Computed values

Sr4SbTe3 (No. 221), Sn-on-Sb substitution (Sn_Sb), sublattice concentration 1/4 by HSE -> electronic DOS in a window of about ±0.4 eV centered on the Fermi energy 0.411 states/eV per atom
FeRu2B3 (No. 155) by HISS -> electronic DOS in a window of about ±0.4 eV centered on the Fermi energy 0.226 states/eV per atom, mixing enthalpy with respect to P-6m2 RuB and P-6m2 FeB 51.49 meV per atom